First-principles data

| Formula | Symmetry | Case | Functional | Calculated Eg [eV] |
|---|---|---|---|---|
| Ta2NbVO10 | Pm | uniaxial strain ε = +1.5% along [001] | HSEsol | 2.9 |